DFT results

We ran PBEsol on Li2PtAl (F-43m, no. 216) and found that its DOS within ~0.2 eV of E_F is 0.338 states/eV per atom, its mean Fermi velocity ⟨v_F⟩ is 8.659 10⁵ m/s, its Voigt–Reuss–Hill shear modulus is 41.08 GPa, its E_VRH is 107.2 GPa, its elastic stiffness coefficient c11 is 118.5 GPa and its elastic stiffness coefficient c12 is 78.42 GPa.